crystal, space group, case, functional, remark, result
tetragonal GaInN2, I-42d, N-site Te, a hydrogen-like model (on r2SCAN's band mass), a hydrogen-like estimate, "HSE06 donor charge transition level below the conduction band minimum 0.01 eV; HSE06 ionization energy of the deepest defect level, measured from the nearer band edge 0.01 eV"
Dy3Se2, R-3m, -, r2SCAN+rVV10, 4f moments left out, maximum local magnetic moment 0.16 Bohr magnetons; magnetization 0.09 T; magnitude of the spin polarisation of the Fermi-level density of states 40 %